{"compound": "In2AlSbAs2", "space_group": "Imm2, orthorhombic", "system": "at the lattice parameters of In2GaSbAs2", "method": "hybrid DFT (HSE06)", "calculated energy gap [eV]": 1.01}
{"compound": "RuNi2Si6", "space_group": "P-3m1, trigonal", "method": "SevenNet-0 (machine-learned potential)", "remark": "without LO-TO splitting", "top zone-centre optical mode [cm^-1]": 360}
{"compound": "TiSiN2O", "space_group": "Cm, monoclinic", "method": "MACE-MPA-0 (machine-learned potential)", "wavenumber of the lowest-lying optical phonon at the Brillouin zone centre (negative if imaginary) [cm^-1]": 130.8}
{"compound": "CoPdNi2Ge4", "space_group": "Pm, monoclinic", "system": "-0.75% strain applied along the [100] axis", "method": "PET-OMat-S (machine-learned potential)", "cell volume per atom [Å^3/atom]": 14.3}
{"compound": "Sc3AlN4", "space_group": "I4/mmm, tetragonal", "system": "under biaxial strain of +1% in the (001) plane, other dimensions fixed", "method": "DFT (PBEsol)", "mean nearest-neighbour distance [Å]": 2.149, "distance from nitrogen to the closest atom in its first coordination shell [Å]": 2.087, "maximum first-shell N–neighbour separation r_max [Å]": 2.265}
{"compound": "CaSbBr", "space_group": "Fdd2, orthorhombic", "method": "DFT (PBEsol)", "ρ [g cm⁻³]": 4.454, "mean nearest-neighbour distance [Å]": 2.916, "cell parameter a [Å]": 3.770, "lattice constant b [Å]": 11.47, "c-axis length [Å]": 16.68, "average of the 8 shortest interatomic distances from the Ca site [Å]": 3.272}
{"compound": "NiZn5O6", "space_group": "P3m1, trigonal", "method": "DFT (LDA)", "calculated energy gap [eV]": 0.00}
{"compound": "Nb2AsP", "space_group": "Imm2", "system": "-0.75% uniaxial strain along [001]", "method": "DFT (r2SCAN)", "remark": "doubtful", "average DOS within approximately ±0.2 eV of the Fermi level [states/eV per atom]": 0.154}
{"compound": "tetragonal BaNi2As2", "space_group": "I4/mmm, tetragonal", "system": "+1% strain applied along the [001] axis", "method": "DFT (PBE)", "cell volume per atom [Å^3/atom]": 20.6}
{"compound": "NbSiC2", "space_group": "P-4m2, tetragonal", "method": "DFT (PBE)", "B_0 [GPa]": 186}
{"compound": "YMn8Ni4", "space_group": "I4/mmm", "method": "DFT (PBE)", "calculated E_CBM − E_VBM over the mesh k-points only (may exceed the true E_g, taken as 0 if below 0.1 eV) [eV]": 0.00}
{"compound": "HfZrGeSiO8", "space_group": "I-4, tetragonal", "system": "under biaxial strain of +1.6% in the (001) plane, other dimensions fixed", "method": "HSE06@PBE", "calculated minimum direct energy gap [eV]": 6.013}